wurtzite AlN, Ca<sub>Al</sub>, charge 0, spin 1/2, about Cs symmetry, nucleus: Al with 4 N at 1.88 to 1.90 Å, 3.27 Å from the atom with the most spin | HSE06 | quadrupole coupling eQVzz/h of ²⁷Al: 1.80 MHz | field-gradient asymmetry η: 0.88 | net spin on the atom (in its Voronoi cell): -0.001 electrons
ZrO<sub>2</sub> + 6.25 at.% Ga (cation basis), orthorhombic Pbca, antipolar, with 1.56% of O sites empty to balance the dopant charge, epitaxially strained to the (001) plane of the polar phase at +1% biaxial strain, in its own lowest-energy orientation, single Zr<sub>30</sub>Ga<sub>2</sub>O<sub>63</sub> SQS | r²SCAN+rVV10 | mean Bader charge of Ga: 2.00 e | mean Bader charge of Zr: 2.69 e | mean Bader charge of O: -1.34 e
isolated slab with 6 metal-atom layers built from bulk ferroelectric Pca21 HfO<sub>2</sub> in the (010) orientation, polar axis c, 2×1 cell, bare, doped with 1 Al for Hf and 1 interstitial H per 53 Å² cell, dopants in the second cation layer at the face with the higher vacuum level before doping | r²SCAN on r²SCAN+rVV10 geometries (remark: not checked against measurements) | solution energy (taking up corundum and H2O and giving off monoclinic HfO2): -0.538 eV per Al | change on doping in the vacuum-level step (face with the higher vacuum level before doping minus face with the lower vacuum level before doping): -0.35 eV
the third intermediate in the aqueous cleavage of the Si-N bond of SiF3-NHSi(OH)3 (a cluster model of silicon nitride) by H3PO4, 3 further explicit waters, etchant at 1 mol/L, associative path; at this point: adduct | ωB97M-V/SMD//B3LYP-D4 | Si-N Wiberg bond order (bond to the leaving group): 0.45 | intrinsic atomic orbital charge on the central Si: 1.94 e | intrinsic atomic orbital charge on the leaving N: -0.97 e
H_i in a-In-Ga-Zn-O (In:Ga:Zn = 2:2:1), mean over samples | DD-PBE0 + transition-state theory with r²SCAN prefactors (remark: a learned potential made the glass; the activation energy is too high, to judge by measurements) | log10 of the defect's diffusivity in cm²/s (charge +1, at 100 °C): -17.7 | log10 of the defect's diffusivity in cm²/s (charge +1, at 200 °C): -14.2 | log10 of the defect's diffusivity in cm²/s (charge +1, at 300 °C): -12.0 | log10 of the defect's diffusivity in cm²/s (charge +1, at 400 °C): -10.4
clean Si(001)-(2×1) under +1.5% biaxial strain, reaction Sb (adatom) + Si (top layer) → Sb (top layer) + Si (adatom) (an adatom's exchange into the top layer), A = 2.44 nm² per surface cell | rev-vdW-DF2//r²SCAN+rVV10 (remark: not checked against measurements; a bare dimer is flat rather than buckled in some state; on this stretched face a flat dimer may be lower) | reaction energy: 0.06 eV
ZrSi<sub>2</sub> [#63], Cl<sub>i</sub>, Cl pushes one Si aside and takes its lattice position, Cl<sub>2</sub> atmosphere at 1 bar, barring compound formation | r²SCAN (remark: not checked against measurements) | log10 of the solubility in Cl atoms per host atom (100 °C): -56.3 | log10 of the solubility in Cl atoms per host atom (400 °C): -33.1 | log10 of the solubility in Cl atoms per host atom (800 °C): -22.2
amorphous phase of WO<sub>3</sub>, one H2 molecule | transition-state theory on rev-vdW-DF2 on r²SCAN+rVV10 geometries (remark: not checked against measurements; a learned potential made the glass; its cells are open ones, with large voids; may be far too high, as there is hardly a barrier; uncertain by an order of magnitude or more; a real film may be far more permeable; in some cells a lower path may be missing, or the top is approximate, as no saddle converged) | log10 of the permeability in mol/(m s Pa) (dilute gas, 25 °C, median over 3 cells): -11.0 | log10 of the permeability in mol/(m s Pa) (dilute gas, 200 °C, median over 3 cells): -11.1 | log10 of the permeability in mol/(m s Pa) (dilute gas, 400 °C, median over 3 cells): -11.0
bare β-Ga2O3(010), surface O atom (bonded to 4 Ga; 1.6 Å below the adsorbate-free surface's top heavy atom) beside reacted AlMe3 (split into C2H6Al (on Ga and O) and CH3 (on Ga)), coverage 0.73 per nm² | r²SCAN ΔSCF on r²SCAN+rVV10 geometries (remark: its lab check passed, but had no case like this; the surface is metastable, as it has a lower form; other products may be lower) | core-level O 1s binding energy (from the vacuum level of the adsorbate-free surface, calibrated to one measured line): 536.85 eV | core-level O 1s binding-energy shift (relative to the substrate's own line): 0.51 eV | initial-state part of the O 1s shift (relative to the substrate's own line): 0.83 eV | final-state (screening) part of the O 1s shift (relative to the substrate's own line): -0.32 eV
Ti(0001) with a terrace F density of 7.6 per nm², etch step *TiF2 + *F → TiF3(g) (the Ti is an adatom, and takes F from the terrace), surface area of 1.19 nm² per cell | RPBE//r²SCAN+rVV10 (remark: not checked against measurements; its electronic state is in doubt; r2SCAN+rVV10's magnetism here may be an artefact; the open-shell product is less sure) | reaction energy (to the separated products): 2.55 eV | desorption energy of the gaseous product: 1.99 eV
reaction Ti(N(CH3)2)Cp(NH)* + H* → TiCp(NH)* + HN(CH3)2* on N/Ti-terminated TiN(100) | harmonic transition-state theory on r²SCAN+rVV10//rev-vdW-DF2 (remark: the same calculation in rev-vdW-DF2 missed its lab check on barriers; the saddle is only one stage's, and another may be higher; DFT didn't follow the whole path) | log10 of the forward rate constant in s⁻¹ (200 °C, per site at unit coverages): -5.7 | log10 of the forward rate constant in s⁻¹ (300 °C, per site at unit coverages): -2.4 | log10 of the forward rate constant in s⁻¹ (400 °C, per site at unit coverages): -0.1 | log10 of the backward rate constant in s⁻¹ (300 °C, per site at unit coverages): 4.1
otherwise hydrogen-terminated 4H-SiC(11-20) surface, reaction SiCl3CH3(g) → SiCl2CH3* + Cl* (dissociative adsorption; SiCl2CH3 goes to the C atom and Cl to the Si atom) at two bonded surface atoms (bare Si and bare C), in-plane supercell area of 1.07 nm² | rev-vdW-DF2//r²SCAN+rVV10 (remark: not checked against measurements) | adsorption energy before reaction (negative if bound): -0.66 eV | reaction energy (from the separated reactants to the product): -1.40 eV
aqueous Zr(OH)<sub>3</sub>-OZr(OH)<sub>3</sub> + H<sub>3</sub>PO<sub>4</sub> reaction (Zr–O cleavage, ZrO<sub>2</sub> cluster model), microsolvated by 4 additional H2O, etchant at 1 M, associative route (new group binds the metal first), not the lowest identified | ωB97M-V/SMD//B3LYP-D4 (remark: this method missed its lab check; the metal has fewer neighbors than in many solids, so may react far more easily than its film; the metal may hold too few waters; ωB97M-V's barriers on metals are below measured ones; forms with a further bridge, which can be much lower, were left out) | Gibbs energy barrier at 25 °C (largest rise from the reactants or any minimum reached first): 65.3 kJ/mol
amorphous SiO2 of low density, reaction Si-O + NH3 → Si-NH2 + H-O of one molecule with one Si-O bond, at one 1.61 Å bond picked as typical, with the attacked Si bonded to 4 O, and the leaving O to 2 Si at an angle of 146° to the bond | r²SCAN+rVV10 (remark: this method missed its lab check on reaction energies; the glass is a bond-switching model) | free energy of reaction (each gas at 1 bar, 25 °C): 1.49 eV | free energy of reaction (each gas at 1 bar, 400 °C): 2.08 eV | free energy of reaction (each gas at 1 bar, 900 °C): 2.81 eV
Ge dangling bond backed by two Si and one Ge near the interface of SiO<sub>2</sub> on relaxed Si<sub>0.5</sub>Ge<sub>0.5</sub>(001), 0.9 Å into the Si0.5Ge0.5 from interface 1, total charge 0, reaction: Ge• + HCl → Ge-Cl + H | r²SCAN (remark: one path at one site in one model; the released atom ends up bonded, not free; an end point may not be fully relaxed; the path dips below its start; not checked against measurements) | energy of the initial state relative to the neutral dangling bond alone and HCl in the gas: 0.81 eV
HfZrO4 [Pc], S on O's site, polar orthorhombic phase, Hf and Zr in alternate (001) planes, charge +1, spin 1/2, on the O site with 2 Hf and 1 Zr at a mean 2.11 Å, about C1 symmetry, nucleus: O with 2 Zr at 2.05 to 2.14 Å and 1 Hf at 2.14 Å, 3.02 Å from the atom with the most spin | r²SCAN on HSE06 geometries (remark: this charge is never the stable one; in a test radical the isotropic part was over 25% off the all-electron value) | isotropic ¹⁷O hyperfine coupling a: -6.82 MHz | axial ¹⁷O hyperfine coupling b (A∥ = a + 2b): -3.18 MHz
the gas-phase protolysis Ni(acac)2 + CH3CH(CH3)OH → Ni(CH3CH(CH3)O)(acac) + Hacac, Hacac: acetylacetone (enol), acac: acetylacetonate | collision-limit rate theory on PW6B95-D3(BJ)//ωB97X-D3(BJ) (remark: the same calculation in ωB97M-V missed its lab check on rates; no saddle was found, and the real rate may be far lower; a ground state's spin is unsure) | log10 of an upper bound on the rate constant in cm³ molecule⁻¹ s⁻¹ (100 °C, high-pressure limit): -22.9 | log10 of an upper bound on the rate constant in cm³ molecule⁻¹ s⁻¹ (200 °C, high-pressure limit): -19.9 | log10 of an upper bound on the rate constant in cm³ molecule⁻¹ s⁻¹ (300 °C, high-pressure limit): -18.0 | log10 of an upper bound on the rate constant in cm³ molecule⁻¹ s⁻¹ (400 °C, high-pressure limit): -16.7
α-Ga<sub>2</sub>O<sub>3</sub>:Sn (R-3c) with Sn_Ga on 3.12% of Ga sites, 1.3×10²¹ cm⁻³, neutral dopants in a periodic supercell, undoped r2SCAN lattice parameters, without SOC | r²SCAN (remark: not checked against measurements) | Fermi level above the conduction band edge: 1.251 eV
CuAl2 [I4/mcm], Mn-F pair (Mn on Cu's site and interstitial F), θ phase structure, 96-site supercell, 4.59 Å apart, sharing no host neighbours, F beside 2 Al | r²SCAN | change in the relaxation volume on pairing: 0.1 Å³ | largest displacement of a host atom: 0.44 Å | shortest Mn-Cu distance: 2.41 Å | displacement of Mn off the lattice site: 0.02 Å | shortest F-Al distance: 1.77 Å
hcp Co [#194], vanadium at a substitutional site complexed with a Co vacancy, in the lowest-energy configuration along its migration path | GGA-PBEsol (remark: a rival form or path lies close; the same calculation in RPBE missed its lab check) | lowest principal value of the elastic dipole (positive if it expands the crystal): -5.5 eV | middle principal value of the elastic dipole (positive if it expands the crystal): -4.9 eV | highest principal value of the elastic dipole (positive if it expands the crystal): -3.3 eV
wurtzite GaN [#186], (Al<sub>Ga</sub> + N<sub>i</sub>) complex, charge 0, C1 symmetry, local vibrational mode: the highest of 6, mainly a stretch of N-N | r²SCAN | share of the mode's kinetic energy (on the defect's N): 0.55 | share of the mode's kinetic energy (on an N 1.37 Å from the defect's N): 0.44 | angle of the motion from the c axis (for the defect's N): 89 degrees
reaction 1/2 [RhCl(CO)2]2(g) + 1/2 HCOOH(g) → Rh(s) + 1/2 CO2(g) + 2 CO(g) + HCl(g) | RPBE//rev-vdW-DF2 (remark: this method missed its lab check, putting depositions too far uphill) | reaction free energy with each gas at 1 bar (200 °C): -0.18 eV
Ni(CH<sub>2</sub>CHCH<sub>2</sub>)<sub>2</sub>(ads) on (Al,Ni)-terminated NiAl(110) with CH<sub>2</sub>CHCH<sub>2</sub>(ads) already present at 2.1 nm⁻², in-plane cell area 0.94 nm² | optB88-vdW//rev-vdW-DF2 (remark: the same calculation in rev-vdW-DF2 missed its lab check on clean surfaces) | adsorption energy (negative if bound): -0.87 eV | change in adsorption energy from the clean surface (positive if weaker): 0.12 eV
Ga-Zn-O in the amorphous phase (Ga:Zn at. ratio 1:5), Zn atom (bonded to 4 O; 1.96 Å from the defect) at an O vacancy (charge +2; the missing O was bonded to 4 Zn; nearest metals Zn at 2.0 Å, Zn at 2.2 Å, Zn at 2.6 Å, Zn at 2.9 Å and Zn at 3.3 Å) | r²SCAN (remark: not checked against measurements; a learned potential made the glass; without the cell's charged background, about 0.2 eV higher per unit of positive charge; with the core hole its sign may differ) | initial-state Zn 1s binding-energy shift (relative to its element's mean in the defect-free film): 0.40 eV | initial-state Zn 1s binding-energy shift (relative to the same atom without the defect): 0.73 eV
V_O + H near the interface of a-ZrO<sub>2</sub> on a-SiO<sub>2</sub>, 1.2 Å into the a-ZrO<sub>2</sub> from interface 1 | HISS (remark: one site in one model; a metastable level in HSE06; the passivant doesn't stay bonded at the defect; includes a wider rearrangement of the stack; the same calculation in HSE06 missed its lab check) | transition level above valence band of amorphous ZrO2 (+2/+1): 2.93 eV
GaAs [F-43m], Bi on As's site at the Ga core of the perfect 60° dislocation, Burgers vector 1/2⟨110⟩, line along ⟨110⟩, glide plane (111), core structure: glide set, with a 5/7 ring and a single period, one defect per 16.0 Å of line | r²SCAN | distance from Bi to its nearest atom (at the core, charge 0): 2.67 Å | Löwdin charge of Bi (at the core, charge 0): 0.18 e | distance of its best site from the core's centre (charge 0): 3.3 Å | excess Voronoi volume of its best site in the clean core (charge 0): 15.2 %
FePt [#123], (001) surface plane, L1_0 structure, asymmetric Fe/Pt-terminated slab 18.6 Å thick, 1×1 cell, relaxed, cut at a 1.86 Å interplanar spacing | GGA-PBEsol | work function (on the side cut with Fe outermost): 4.56 eV | work function (on the side cut with Pt outermost): 5.27 eV
(CH<sub>3</sub>)<sub>3</sub>CN elimination from Mo((CH<sub>3</sub>)<sub>3</sub>CN)2(N(CH<sub>3</sub>)<sub>2</sub>)2* to Mo((CH<sub>3</sub>)<sub>3</sub>CN)(N(CH<sub>3</sub>)<sub>2</sub>)2* + (CH<sub>3</sub>)<sub>3</sub>CN* on Mo(321) with a NH precoverage of 9.0 per nm², in-plane cell area 1.67 nm² | harmonic transition-state theory on rev-vdW-DF2 (remark: this method missed its lab check on clean surfaces' barriers; the barrier may be far too high, as the path may not begin at the reactant's lowest pose; the layer rearranges into a higher form than its reference, and a lower one may exist; the search may have missed a lower arrangement of the layer; DFT didn't follow the whole path; may be too fast, as any rise to the separated fragments isn't counted) | log10 of the reaction probability per collision from the gas (300 °C, if the layer doesn't block it): -14.3
In-Zn-O in the amorphous phase (In:Zn at. ratio 1:1), H atom (neighbours Zn at 1.83 Å (which has 4 O), In at 1.95 Å (5 O), In at 2.00 Å (5 O); nearest O at 2.36 and 2.37 Å) at an O vacancy with one H 4.6 Å away (charge -1; as H on metal; the missing O was bonded to 3 In and 1 Zn; the metals nearest to the vacant site are In at 1.7 Å, In at 2.3 Å, In at 2.5 Å, In at 2.5 Å and Zn at 3.5 Å) | HSE06 on r²SCAN geometries (remark: such values missed their lab check, which had only other elements; a learned potential made the glass; it may ionize in a larger cell; metals trap two of the electrons, and in HSE06 such forms are almost never as stable as charge +1) | quadrupole coupling C_Q of ²H: -0.041 MHz | field-gradient asymmetry η: 0.69
hydroxylated α-Al<sub>2</sub>O<sub>3</sub>(0001) slab carrying 15.3 bridging OH groups per square nanometer of surface, O atom (in C4H10O2Si; bonded to C and Si; accepting an H bond from O; one of 2 alike) of the adsorbed product of the step O-H* + O-Si(OEt)3* → (O)2Si(OEt)2* + EtOH (earlier: Si(OEt)4 binds at O-H and loses OEt as EtOH), adsorbed at a surface density of 0.73 × 10¹⁴ per cm² | r²SCAN ΔSCF on r²SCAN+rVV10 geometries (remark: its lab check passed, but had no case like this; the product may have lower forms) | core-level O 1s binding energy (from the vacuum level of the adsorbate-free surface, calibrated to one measured line): 536.65 eV | core-level O 1s binding-energy shift (relative to the substrate's own line): 2.41 eV | initial-state part of the O 1s shift (relative to the substrate's own line): 1.79 eV | final-state (screening) part of the O 1s shift (relative to the substrate's own line): 0.62 eV
monoclinic HfO<sub>2</sub>, (C<sub>O</sub> + In<sub>Hf</sub>) complex, charge 0, spin 1/2, on the O site with 3 Hf at a mean 2.08 Å, about C1 symmetry, nucleus: Hf with 7 O at 2.04 to 2.26 Å, 3.02 Å from the atom with the most spin | HSE06 (remark: the isotropic part lacks core polarization) | principal ¹⁷⁷Hf hyperfine value (smallest in size): 26.8 MHz | principal ¹⁷⁷Hf hyperfine value (middle in size): 27.2 MHz | principal ¹⁷⁷Hf hyperfine value (largest in size): 32.8 MHz
amorphous InGaZn<sub>4</sub>O<sub>7</sub> with an amorphous Al<sub>2</sub>O<sub>3</sub> overlayer, O atom (bonded to 1 H at 0.96 Å, 1 Zn at 1.92 Å and 1 In at 2.19 Å; bonded to the added H; 5.9 Å into the amorphous InGaZn4O7 from the interface) at Sn on Zn's site with added H (charge +1; 6.2 Å into the amorphous InGaZn4O7 from the interface) in a stack | HSE06 ΔSCF (remark: atoms' shifts narrowly missed their lab check; one small model of the interface; includes a wider rearrangement of the stack) | core-level O 1s binding-energy shift (relative to the same atom without the defect): 2.16 eV